DFT results

| Crystal | Space group | System | Theory | Remark | Result |
|---|---|---|---|---|---|
| WSeS | P-6m2 | neutral Se-on-W antisite (next to 6 Se), 24-atom cell, from the pure elements | MACE-MPA-0+D3(BJ) (machine-learned potential) | - | formation energy 4.10 eV |
| B19 MgCd(110) | - | 5.5 Å film | r²SCAN | - | work function 4.15 eV |
| BaCO3(001) | Pnma | 13.3 Å film | LDA | - | ionization energy 4.42 eV |
| delafossite PdCoO2(11-20) | - | 7.0 Å film | LDA | - | surface energy 2.04 J/m² |
| CoNiCu | P3m1 | - | PET-OMat-S (machine-learned potential) | - | formation energy 0.05 eV per atom |
| MgZnBrCl3 | - | two-dimensional crystal | HSE03 | - | electron affinity 2.81 eV |
| MnFe2Co4Ni5 | Pmmm | - | GGA-PBEsol | - | formation energy -0.03 eV per atom |
| In2GaAlO6 | P-6m2 | - | HSE06@PBE | - | calculated widest gap near the Fermi level 3.471 eV; calculated gap between filled and empty levels 3.471 eV |
| zinc-blende CdTe | - | neutral cadmium vacancy defect, 32-atom cell | HSE | - | largest spin moment on one atom 0.163 μB |
| PtSeTe | Cm | bromine at the tellurium position (site 1 of 3), 1 in 9 | GGA-PBEsol | - | density of states within about 0.4 eV of the Fermi level 0.380 states/eV per atom |
| CoNiSi4(11-20) | R-3m | 7.5 Å film | GGA-PBEsol | - | work function 5.03 eV |
| NbW2CN2 | Cm | - | PET-OMAD-S (machine-learned potential) | - | bulk modulus 350 GPa |
| FeCo2 | P-6m2 | - | GGA-PBEsol | - | magnetic moment 1.46 μB per atom |
| K8Ag2Au2BiSb3 | Cm | - | r²SCAN | - | electron effective mass 0.39 electron masses |
| HfTiC | Cmmm | Zr substituting for Ti, 1 in 8 | GGA-PBEsol | - | density of states within about 0.4 eV of the Fermi level 0.624 states/eV per atom |
| NaSn2As2(11-20) | R-3m | 4.1 Å film | GGA-PBE | - | work function 4.22 eV |
| Bi2SbGaTe6 | Cm | - | rev-vdW-DF2 | - | lattice constant a 20.49 Å; lattice constant b 4.287 Å; lattice constant c 7.489 Å; density 7.014 g/cm³; mean distance to the nearest neighbour 2.961 Å; β of the conventional cell 98.37 ° |
| Bi2SeTe2 | - | sheet | HSE06@PBE | - | ionization energy 5.65 eV |
| Zr2NbMoC4 | C2/m | - | GGA-PBEsol | - | density of states within about 0.2 eV of the Fermi level 0.361 states/eV per atom |
| HfS2 | P6_3/mmc | two-dimensional crystal, 2 layers | PBE+D3(BJ) | - | ionization energy 6.60 eV |
| Sn2GeSi5C4 | Pm | - | PET-MAD-S 1.6 (machine-learned potential) | doubtful: the cell and its end members may not have kept one structure | energy of mixing from Ge3Si5C4 and Sn3Si5C4 in the Pm structure 60.91 meV/atom |
| CdSc2Se4 | P-42m | - | MACE-MPA-0 (machine-learned potential) | - | formation energy -1.20 eV per atom |
| Au2P3 | C2/m | copper at the gold position (2-fold site), 1 in 12 | GGA-PBE | - | lattice constant a 5.922 Å; lattice constant b 14.66 Å; lattice constant c 4.736 Å; mean distance from the doped site to its 2 nearest neighbours 2.284 Å; change in volume per atom -1.348 % |
| Cd2HgCl6 | C2/m | - | PBE+D3(BJ) | - | lattice constant a 11.85 Å; lattice constant b 3.882 Å; lattice constant c 10.71 Å; density 4.642 g/cm³; mean distance to the nearest neighbour 2.660 Å; β of the conventional cell 112.1 ° |